encounter complex of RhCl(CO) and HCl en route to the oxidative-addition product RhHCl₂(CO) in the gas phase, triplet
functional: ωB97M-V//ωB97X-D3(BJ)
remark: not checked against measurements
enthalpy at 298 K with respect to the infinitely separated reactants: -43.8 kJ mol⁻¹

gas-phase dissociative electron attachment e⁻ + MoCp(NH2)2 → Mo(NH2)2 + Cp⁻
functional: r2SCAN-D4//ωB97X-D3(BJ)
remark: not checked against measurements; a ground state's spin is unsure
thermodynamic energy threshold E_thr at 0 K: 1.56 eV

atomic Cl adsorbed on AlN(0001), with OH on three in four of the top Al atoms and H2O on the rest, coverage 1.00 per nm²
functional: r2SCAN+rVV10
remark: not checked against measurements; the slab has an unscreened polarization field; the surface is metastable, as it has a lower form; a bond of the surface opens
adsorption energy (negative if bound): -0.82 eV
adsorption energy with respect to 1/2 Cl₂(g): 0.48 eV

the reaction CHOH* → HCO* + H* on W(110)
functional: r2SCAN+rVV10//rev-vdW-DF2
remark: not checked against measurements
surface reaction energy ΔE, each adsorbate in its own cell: -1.71 eV